Simulation summary

tetragonal rutile tin dioxide, -0.75% biaxial strain in the (001) plane by rigid-ion Morse (force field) => strain energy per atom 1.712 meV/atom, mean in-plane stress (negative in compression) -3.112 GPa
wurtzite zinc telluride, -1.2% biaxial strain in the (0001) plane by AM05 => strain energy per atom 2.730 meV/atom
wurtzite aluminum nitride, -2% biaxial strain in the (0001) plane by MEAM (force field) => strain energy per atom 9.847 meV/atom, mean in-plane stress (negative in compression) -7.779 GPa
zinc-blende ZnS in F-43m, +1.5% uniaxial strain along [111], other dimensions held by DFT (PBEsol) => strain energy per atom 1.250 meV/atom